{"formula": "monoclinic (P21/c) HfO₂ with N on 1.56% of the anion sites and H on 1.56% of the anion sites", "case": "Hf₃₂O₆₂NH periodic cell, no epitaxial constraint, relaxed lattice", "xc": "r²SCAN", "remark": "not checked against measurements", "calculated band gap E_g (counting any defect levels) [eV]": 4.43}
{"formula": "zinc-blende ZnS", "sg": "F-43m", "case": "Ru on Zn's site, with the pure elements as reservoirs", "xc": "r2SCAN with HSE06 band edges", "remark": "not checked against measurements", "formation energy ΔE_f with the Fermi level at the center of the bandgap [eV]": 3.40, "ground-state defect charge for E_F − E_V = E_g/2 [e]": 0.00}
{"formula": "antipolar orthorhombic (Pbca) Hf0.25Zr0.75O2 with Sr on 6.25% of the cation sites and compensating vacancies on 3.12% of the O sites", "case": "stress-free, one quasi-random Zr23Hf7Sr2O62 cell", "xc": "r2SCAN+rVV10", "mean Bader charge on Sr atoms [e]": 1.60, "mean Bader charge on Zr atoms [e]": 2.68, "mean Bader charge on Hf atoms [e]": 2.72, "mean Bader charge on O atoms [e]": -1.35}
{"formula": "bare monoclinic ZrO2(001)", "case": "ordered monolayer of the phosphonic acid C8H19O3P (R-PO(OH)2 → RPO3H* + H*, R = octyl, H* on a surface anion), 3.73 molecules per nm², 1 per cell", "xc": "rev-vdW-DF2", "remark": "this kind of calculation missed its lab check; such changes were mostly too negative; the surface may rebuild to a lower form", "work function shift relative to the uncoated surface, from the vacuum potential step in the absence of band bending [eV]": -1.14}